DFT results

With r2SCAN, we obtain for an O atom (bonded to 1 In, 1 Ga and 1 Zn; 2.81 Å from the defect) at an O vacancy holding one H (charge -1; as H on metal; the missing O was bonded to 2 In and 1 Ga; nearest metals Ga at 1.7 Å, In at 2.6 Å, Ga at 3.2 Å, Zn at 3.3 Å and In at 3.5 Å) in reduced-density amorphous InGaZnO4 (ρ = 4.75 g cm⁻³) (remark: not checked against measurements; a learned potential made the glass; it may ionize in a larger cell; metals trap two of the electrons, and in HSE06 such forms are almost never as stable as charge +1; without the cell's charged background, about 0.2 eV higher per unit of positive charge; with the core hole its sign may differ) an initial-state O 1s binding-energy shift (relative to its element's mean in the defect-free film) of 0.49 eV and an initial-state O 1s binding-energy shift (relative to the same atom without the defect) of -0.02 eV.